{"formula": "gallium phosphide (GaP)", "sg": "F4̄3m, No. 216", "case": "zinc on the gallium sublattice at the Ga-core 30° Shockley partial dislocation, Burgers vector 1/6⟨112⟩, line along ⟨110⟩, glide plane (111), core structure: glide set, with its core atoms paired along the line, one defect per 15.4 Å of line", "xc": "r2SCAN", "distance from Zn to its nearest atom (at the core, charge +1) [Å]": 2.27, "Löwdin charge of Zn (at the core, charge +1) [e]": 1.23, "distance of its best site from the core's centre (charge +1) [Å]": 0.8, "excess Voronoi volume of its best site in the clean core (charge +1) [%]": 1.2}